Computed values

- a-InGaZnO₄ at a low density of 4.75 g/cm³, In atom (bonded to 6 O; 3.56 Å from the defect) at an O vacancy (charge +2; the missing O was bonded to 3 In and 1 Ga; nearest metals In at 2.0 Å, Ga at 2.2 Å, In at 2.4 Å, In at 2.8 Å and Zn at 3.5 Å): r2SCAN meta-GGA (remark: such values missed their lab check, which had only other elements; a learned potential made the glass) ¹¹⁵In quadrupole coupling C_Q (eQV_zz/h) -262 MHz, electric field gradient asymmetry parameter 0.29